Computed values

InBF4 (Pnma) | r2SCAN+rVV10 | magnetic moment 0.00 μB/atom
Mo4 Os1 Ru1 Si2 (P4mm, no. 99), slab: large | r²SCAN | adsorption energy of H2O by r2SCAN -0.71 eV | adsorption energy of NH3 by r2SCAN -1.05 eV | adsorption energy of H2O less that of NH3 by r2SCAN 0.34 eV
Co1 Mn3 Ti2 (P6$_3$/mmc, no. 194) | r²SCAN | magnetic moment 1.26 μB/atom
Pd2PtCu4 (R-3m), (0001) surface, slab: large | r²SCAN | adsorption energy of F by r2SCAN 0.69 eV
CeSc2In9(BO3)12 (P-3) | r²SCAN | density 5.12 g/cm³ | energy above competing phases 2 meV/atom | cohesive energy 6.04 eV/atom
CuNiO2 (I41/amd), (001) surface | r2SCAN+U | surface energy 0.64 J/m2
Ba1 C1 Hf1 In1 O1 Sc2 (P4/nmm, no. 129) | r²SCAN | magnetic moment 0.00 μB/atom
Mg3 Mn1 O4 (Cmmm, no. 65) | r2SCAN+U | bulk modulus 165 GPa
Bi1 Ta1 Ti2 (P4/nmm, no. 129) | r2SCAN+rVV10 | volume 20.8 Å³/atom
Ga2 N4 Sn1 Zn1 (I-4, no. 82) | HSE06 | calculated band gap 1.95 eV
Ir4 Ta1 W3 (Pmm2, no. 25), slab: large | r²SCAN (remark: −0.97 eV on another face) | adsorption energy of H2O by r2SCAN -0.47 eV
Hg3Bi (P4/mmm) | r²SCAN | shear modulus 6.9 GPa | Young's modulus 19.1 GPa